First-principles data

r2SCAN predicts that the (011) facet of monazite-type LaAsO4 (space group P2_1/c, No. 14) (O termination above O and LaAs) has a change in distance of the outermost O atoms from the slab midplane on relaxation of -0.02 Å.

r2SCAN gives the (0001) facet of In2Ti2N (space group R-3m, No. 166) (In termination above Ti) a change in distance of the outermost In atoms from the slab midplane on relaxation of 0.06 Å.

r2SCAN predicts that the (101) facet of W5Ge3 (space group I4/mcm, No. 140) (W termination above Ge) has a change in distance of the outermost W atoms from the slab midplane on relaxation of -0.54 Å.

r2SCAN predicts that the (101) facet of TaTlS3 (space group Pnma, No. 62) (S termination above Tl) has a change in distance of the outermost S atoms from the slab midplane on relaxation of 0.06 Å.

r2SCAN predicts that the (001) facet of paramontroseite VO2 (space group Pnma, No. 62) (O termination above O and V) has a change in distance of the outermost O atoms from the slab midplane on relaxation of -0.11 Å.

r²SCAN+rVV10 predicts that the (010) facet of black phosphorus (P) (P termination above P) has a change in distance of the outermost P atoms from the slab midplane on relaxation of -0.01 Å.

r²SCAN+U gives the (100) surface of SrFeP2O7 (space group P21/c) (ending in SrO over PO) a change in distance of the outermost O atoms from the slab midplane on relaxation of -0.10 Å and a change in distance of the outermost Sr atoms from the slab midplane on relaxation of -0.42 Å.

r2SCAN gives the (10-10) surface of BaMg2 (space group P63/mmc) (ending in Ba2Mg over 2 Mg) a change in distance of the outermost Mg atoms from the slab midplane on relaxation of -0.14 Å and a change in distance of the outermost Ba atoms from the slab midplane on relaxation of 0.04 Å.

r²SCAN+rVV10 gives the (100) surface of Rb2SnTe5 (space group I4/mcm) (ending in 2 Te over Rb2SnTe) a change in distance of the outermost Te atoms from the slab midplane on relaxation of 0.06 Å.

r2SCAN gives the (01-12) surface of GaAl7O12 (space group R-3) (ending in half a plane of O over 4 O and 4 Al) a change in distance of the outermost O atoms from the slab midplane on relaxation of 0.00 Å.

r2SCAN predicts that the (101) facet of ZnSrPF (space group P4/nmm, No. 129) (P termination above ZnF) has a change in distance of the outermost P atoms from the slab midplane on relaxation of -0.06 Å.

r2SCAN predicts that the (10-11) surface of Ba4Al5 (space group P63/mmc) (ending in Ba over Al (out of 3 Al), Ba, Al, Al, Ba, 2 Al (out of 3 Al) and Ba) has a change in distance of the outermost Ba atoms from the slab midplane on relaxation of 0.10 Å.

r2SCAN predicts that the (210) facet of cubic SnSrO3 (space group Pm-3m, No. 221) (half a layer of SrO termination above SnO2) has a change in distance of the outermost Sr atoms from the slab midplane on relaxation of -0.22 Å and a change in distance of the outermost O atoms from the slab midplane on relaxation of -0.18 Å.

r2SCAN gives the (100) facet of GaFeNi2 (space group Fm-3m, No. 225) (half a layer of FeGa termination above 2 Ni) a change in distance of the outermost Fe atoms from the slab midplane on relaxation of -0.08 Å and a change in distance of the outermost Ga atoms from the slab midplane on relaxation of -0.12 Å.

r²SCAN+rVV10 gives the (201) facet of GaSr3P3 (space group Cmce, No. 64) (Sr termination above P, P, Sr and Ga) a change in distance of the outermost Sr atoms from the slab midplane on relaxation of -0.15 Å.

r²SCAN+U gives the (12-1) facet of VMnCa2O6 (space group P2_1/m, No. 11) (half a layer of O termination above half a layer of O and O) a change in distance of the outermost O atoms from the slab midplane on relaxation of -0.14 Å.

r2SCAN gives the (111) facet of cubic Si3N4 (half a layer of Si termination above Si and 4 N) a change in distance of the outermost Si atoms from the slab midplane on relaxation of -0.04 Å.

r2SCAN gives the (100) facet of MoPuB4 (space group Pbam, No. 55) (B (out of PuMoB2) termination above B, PuMoB (out of PuMoB2) and B) a change in distance of the outermost B atoms from the slab midplane on relaxation of -0.33 Å.

r²SCAN+rVV10 predicts that the (010) facet of C10H18Cu2N4O10 (space group P-1, No. 2) (half a layer of H termination above O, 2 H, half a layer of H and NO) has a change in distance of the outermost H atoms from the slab midplane on relaxation of 0.25 Å.

r2SCAN predicts that the (011) facet of V4KO10 (space group Cmcm, No. 63) (V termination above 2 O, O, 3 O, 2 V, KO, O, V, O, O, O, O, V, O, KO, 2 V, 3 O, O, 2 O, V, V, 2 O, O and 3 O) has a change in distance of the outermost V atoms from the slab midplane on relaxation of -0.05 Å.

r2SCAN gives the (011) surface of Ta6Mo5Mn (space group Immm) (ending in half a plane of Mn over Ta) a change in distance of the outermost Mn atoms from the slab midplane on relaxation of -0.03 Å.

r2SCAN predicts that the (0001) facet of SiP2O7 (space group P6_3/m, No. 176) (half a layer of Si termination above 3 O) has a change in distance of the outermost Si atoms from the slab midplane on relaxation of -1.95 Å.

r2SCAN gives the (010) surface of Au2InSn (space group Pmmn) (ending in half a plane of InSn over 2 Au) a change in distance of the outermost In atoms from the slab midplane on relaxation of -0.28 Å and a change in distance of the outermost Sn atoms from the slab midplane on relaxation of 0.14 Å.

r²SCAN+rVV10 gives the (001) facet of Al2SbAs (space group I-42d, No. 122) (half a layer of Al termination above SbAs) a change in distance of the outermost Al atoms from the slab midplane on relaxation of -1.66 Å.

r2SCAN gives the (101) facet of Mo2Si (space group I4/mcm, No. 140) (Mo termination above Si) a change in distance of the outermost Mo atoms from the slab midplane on relaxation of -0.28 Å.

r2SCAN predicts that the (100) facet of RhH (space group Fm-3m, No. 225) (RhH termination above RhH) has a change in distance of the outermost Rh atoms from the slab midplane on relaxation of -0.09 Å and a change in distance of the outermost H atoms from the slab midplane on relaxation of 0.20 Å.

r2SCAN gives the (111) surface of ZrIr (space group Pm-3m) (ending in half a plane of Zr over Ir) a change in distance of the outermost Zr atoms from the slab midplane on relaxation of -0.20 Å.

r2SCAN predicts that the (100) facet of AlCoSi (space group P2_1/m, No. 11) (Si termination above Al) has a change in distance of the outermost Si atoms from the slab midplane on relaxation of -0.09 Å.

r²SCAN+U gives the (010) surface of Ca3Fe4V6O24 (space group P-1) (ending in O over FeO2) a change in distance of the outermost O atoms from the slab midplane on relaxation of 0.01 Å.

r2SCAN gives the (010) facet of AgLa2F8 (space group C2/m, No. 12) (F termination above La) a change in distance of the outermost F atoms from the slab midplane on relaxation of 0.08 Å.

r²SCAN+rVV10 predicts that the (101) facet of Ruddlesden-Popper CdRb2Cl4 (half a layer of Cl termination above Rb) has a change in distance of the outermost Cl atoms from the slab midplane on relaxation of 0.09 Å.

r2SCAN predicts that the (100) facet of Zn2AgSc3 (space group P4/mmm, No. 123) (half a layer of AgZn2 termination above 3 Sc) has a change in distance of the outermost Ag atoms from the slab midplane on relaxation of -0.01 Å and a change in distance of the outermost Zn atoms from the slab midplane on relaxation of -0.07 Å.